Formula & Symmetry & Case & Theory & Remark & Result & lab value \\
\hline
(10-15) surface of ruthenium covered with adsorbed ethylbenzene & - & 1.35 nm² cell, PhEt: ethylbenzene & r²SCAN+rVV10//rev-vdW-DF2 & not checked against measurements & average adsorption energy per adsorbate at a coverage of 0.7 nm⁻² (negative if bound) -3.06 eV; average adsorption energy per adsorbate at a coverage of 1.5 nm⁻² (negative if bound) -2.99 eV; average adsorption energy per adsorbate at a coverage of 2.2 nm⁻² (negative if bound) -2.67 eV; average adsorption energy per adsorbate at a coverage of 3.0 nm⁻² (negative if bound) -2.42 eV & - \\
m-HfO2 & - & C_O–H_i center, charge +1, at a 3-fold site of O, C1 symmetry, local vibrational mode: the highest of 3, mainly a stretch of C-H & r2SCAN & - & ν_anh(0→1) of the uncoupled mode 3029 1/cm; anharmonic wavenumber of the first overtone 5946 1/cm; ν_anh(0→1) with D replacing H 2240 1/cm; anharmonic H/D frequency ratio 1.352; anharmonic frequency shift relative to the harmonic value -3.6 % & - \\
thermal ALD of NiAl on Al/Ni-terminated NiAl(110) from Ni(CH2CHCH2)Cp, then Al(CH3CH(CH2)CH3)3 & - & doses: 10 Pa for 2 s then 100 Pa for 10 s, with 5 s purges & a mean-field microkinetic model on RPBE//rev-vdW-DF2 (worse than guessing on published processes) & this model missed its lab check; the model has no sink for the precursor's carbon, so any that stays limits growth; no growth of NiAl; that may be false, as this functional puts deposition too far uphill & net Al GPC at 100 °C 0.00 atoms/nm²; net Ni GPC at 100 °C 0.00 atoms/nm²; net Al GPC at 200 °C 0.00 atoms/nm²; net Ni GPC at 200 °C 0.00 atoms/nm²; net Al GPC at 300 °C 0.00 atoms/nm²; net Ni GPC at 300 °C 0.00 atoms/nm² & - \\
gas-phase dissociation AlH(OMe)2 → Al(OMe)2 + H & - & - & r²SCAN-D4//ωB97X-D3(BJ) & not checked against measurements & BDE at 0 K 3.48 eV & - \\
a free-standing (011) film of 8 cation layers cut from polar orthorhombic (Pca21) Hf0.5Zr0.5O2 & - & polar axis c, Hf and Zr in alternate planes, with 5 H2O taken up on each face per 37 Å² cell & r²SCAN+rVV10 & not checked against measurements & interlayer relaxation between cation layers 7 and 8 relative to the bulk (numbered from the positive polar surface) 0.3 % & - \\
diamond cubic Si & - & point defect Ag_Si, charge 0, spin 1/2, about Cs symmetry, nucleus: Si with 4 Si at 2.34 to 2.36 Å, 6.73 Å from the atom with the most spin, mean of 3 alike & HSE06 & not the lowest state that a search found; not HSE06's ground state; may be spin-contaminated; sensitive to the k-mesh; rough, as it's sensitive to the k-mesh; the isotropic part lacks core polarization & weakest principal silicon-29 hyperfine coupling 14.2 MHz; intermediate-magnitude principal value of the ²⁹Si hyperfine tensor 14.9 MHz; silicon-29 hyperfine interaction along the principal axis of strongest coupling 26.5 MHz & - \\
aluminum- and germanium-doped Pca2_1 Hf0.5Zr0.5O2 with the two dopants on 12.5% and 6.25% of the cation sites respectively and 3.12% of the O sites vacant for charge compensation & - & 0 GPa, Hf13Zr13Al4Ge2O62 quasirandom supercell, single configuration & LDA & not checked against measurements; the polar phase is strongly distorted & unit-cell edge length a 5.203 Å; b-axis length 4.929 Å; c-axis lattice parameter 5.004 Å & - \\
HBr adsorbed on hydroxylated bixbyite Y2O3(111), with 3.1 bridging OH per nm² & - & coverage 0.52 per nm², reacted: split into Br (on Y) and H (on O), 1 Br-H bond opened & rev-vdW-DF2//r²SCAN+rVV10 & not checked against measurements; other products may be lower & reactive adsorption energy from the gas (negative if exothermic) -2.73 eV & - \\
KTaO3 & Pm-3m & - & DD-PBE0 on r²SCAN+rVV10 geometries & - & theoretical band gap 3.8 eV & band gap 3.6 eV (n-type) \\
C on B's site beside C on N's site in free-standing monolayer h-BN & - & - & HSE06 & a lower bound, as the guest's own compounds aren't counted; not checked against measurements & neutral formation energy, B-rich, with C from graphite 2.10 eV; neutral formation energy, N-rich, with C from graphite 2.10 eV & - \\
TaSi2 & P6_422, #181 & (10-12) slab, outer planes as cut: Si2/Si/TaSi/Ta at depths of 0.0/0.5/0.9/1.3 Å & optB88-vdW//rev-vdW-DF2 & not checked against measurements & work function φ 4.9 eV & TaSi2 (P6222): work function 4.71 eV (298 K) \\
amorphous In-Ga oxide (In:Ga = 3:1) & - & O atom (neighbours Ga at 1.84 Å (which has 4 O), In at 2.10 Å (6 O), In at 2.17 Å (6 O); 2.51 Å from the defect) at an O vacancy (charge 0; the missing O was bonded to 1 In and 2 Ga; nearest metals Ga at 1.5 Å, In at 1.9 Å, Ga at 2.4 Å, Ga at 2.7 Å and Ga at 3.5 Å), 1 eV broadening, energy scale calibrated to ZnO's measured peak & LAK with a full core hole on r²SCAN geometries & not checked against measurements; a learned potential made the glass & O K-edge σ_abs at peak 1 of 5 0.73 Mb; X-ray absorption cross-section σ at the 2nd of 5 O K-edge peaks 0.74 Mb; O K-edge XAS peak height (absolute cross section, 3rd of 5 peaks) 0.83 Mb; O K-edge XAS intensity at the top of peak 4 of 5 (as a cross section) 0.49 Mb; O K-edge XAS intensity at the top of peak 5 of 5 (as a cross section) 0.44 Mb & - \\
gas-phase reaction ZnH → Zn + H & - & - & a collision-limit estimate on CCSD(T)//PBE0-D3(BJ) & not checked against measurements & upper limit of log10 k∞ (k∞ in s⁻¹) at 200 °C 4.8; upper limit of log10 k∞ (k∞ in s⁻¹) at 300 °C 6.5; upper limit of log10 k∞ (k∞ in s⁻¹) at 400 °C 7.7 & - \\
pair of neutral Ag and Hg atoms in vacuum & - & lowest state found, E_int/V_nn, with V_nn the nuclear repulsion energy & scalar-relativistic r²SCAN & not checked against measurements & screening function φ(1.5 Å) 0.00105; screening function φ(1.6 Å) 0.000721; screening function φ(1.8 Å) 0.000324; screening function φ(2 Å) 0.000129; screening function φ(2.2 Å) 3.69e-05; screening function φ(2.4 Å) -3.05e-06 & - \\
reaction Ni(iPr-amd)* → Ni* + iPr-amd* on Ni/Si-terminated NiSi(111) & - & iPr-amd: N,N'-diisopropylacetamidinate & optB88-vdW//rev-vdW-DF2 & the same calculation in rev-vdW-DF2 missed its lab check; DFT didn't follow the whole path & activation barrier relative to the adsorbed reactant 1.20 eV & - \\
gaseous SiF2(NCO) & - & name: difluoro(isocyanato)silicon & B2GP-PLYP-D3(BJ)//ωB97X-D3(BJ) & not checked against measurements & vertical IP 9.77 eV; adiabatic ionisation energy 8.25 eV; EA_vert 1.60 eV; EA (adiabatic) 2.50 eV; vertical detachment energy (VDE) of the anion 3.41 eV & - \\
amorphous TiO2 with 4.1 OH per nm², carrying the product of O-H* + MoOF4 → O-MoOF3* + HF & - & reaction MoOF3* + H2 → MoHF3(OH)*, 1.46 nm² cell & r²SCAN+rVV10 & one patch of a glass that a learned potential made; the reference surface relaxed to a lower form & H–O separation at the saddle point for the bond that forms 1.16 Å; Mo–H separation at the saddle point for the bond that forms 2.28 Å; H-H distance at the transition state, for a bond that the reaction breaks 1.15 Å; minimum possible magnitude of the transition state's imaginary frequency 1175 1/cm & - \\
interstitial N at the metastable form of the coincidence interface of Al-terminated θ-CuAl2(001) with N-terminated WC-type TaN(0001) & - & one solute atom per 1.08 nm², matched at 3:15 surface cells, rotated by 15°, TaN strained by 0.1% and -3.7% & r2SCAN & this method missed its lab check; an idealized interface, with no sites tried inside the TaN; the clean interface may be only metastable; a lower structure may exist; the fracture surfaces are metastable; the conductor would break within itself first & change in Griffith work of interfacial separation per solute atom (Rice-Wang, negative if embrittling), solute on the TaN fracture surface 2.35 eV; ΔW_sep (solute on the TaN fracture surface) 0.35 J/m2 & - \\
β-Si3N4 & P6_3/m, #176 & point defect C_N, N(2c) site on the threefold axis, neutral charge state, 1 unpaired electron & r2SCAN & - & separation between the carbon atom and each of its 3 nearest silicon atoms 1.81 Å; C–Si stretching force constant for the 3 nearest Si neighbors 17.0 eV/Å² & - \\
interstitial S inside the layer in free-standing monolayer WS2 (2H) under 2% biaxial tension & - & - & r²SCAN+rVV10 + spin-orbit coupling & the same atoms are lower as another defect; an unsure charge correction; such values missed their lab check & transition level (-2/0) above E_v 1.95 eV; transition level (-2/0) below E_c -0.52 eV; charge-state transition energy E(0/-2) on the absolute vacuum scale -3.84 eV & - \\
pair of neutral Br and Ta atoms in vacuum & - & lowest-energy spin-unrestricted solution found & scalar-relativistic LDA & unlike r2SCAN's & number of excess majority-spin electrons at a distance of 2 Å 2; number of excess majority-spin electrons at a distance of 2.2 Å 2 & - \\
the reaction CH3CH(CH3)CH3* → CH3CH(CH2)CH3* + H* on Al-terminated γ-TiAl(110) & - & - & optB88-vdW//rev-vdW-DF2 & not checked against measurements & energy of reaction with all species adsorbed separately 0.22 eV & - \\
gas-phase reaction HfCl4 + SiH(NH2)3 → HfHCl3 + SiCl(NH2)3 & - & second reactant: a molecular model of a hydride on nitride; surface modeled: silicon nitride & PW6B95-D3(BJ)//ωB97X-D3(BJ) & not checked against measurements; the pair has a much lower bound form, so the molecule may stay on the site instead & reaction enthalpy ΔH_r (298 K) 84.4 kJ/mol & - \\
Mo(110) whose terrace holds 3.6 Cl atoms per nm² & - & etch step *MoO2 + *Cl → MoO2Cl(g) (the Mo is an adatom, and takes Cl from the terrace), 1.12 nm^2 surface supercell & r²SCAN+rVV10 & not checked against measurements & E_rxn to the adsorbed product state 0.44 eV; ΔE_r to the lowest-energy adsorbed product found 0.17 eV & - \\